Computed values

LAK predicts that Al3As2P (I-4m2) has a reciprocal of the direction-averaged inverse hole effective mass of 0.316 m_0. PBEsol gives FeMn (Cmmm) (remark: doubtful) a unit cell dimension a of 3.468 angstrom, a cell length b of 10.38 angstrom, a cell parameter along the c axis of 3.473 angstrom, a D_calc of 8.827 g/cm³, a mean distance to the closest neighbouring atom of 2.435 angstrom and a shortest Mn–neighbor distance in the first coordination shell of 2.437 angstrom.